Calculated properties

r2SCAN gives tetragonal BaCo4Ge2Mn2 (space group No. 123) (remark: the magnetic order is undecided) a maximum on-site magnetic moment of 3.24 μB, a μ_0M_s of 0.87 T, a magnitude of the spin polarization at the Fermi level of 2 % and a FM stabilisation energy against the most favourable competing order of 0.0 meV per magnetic atom.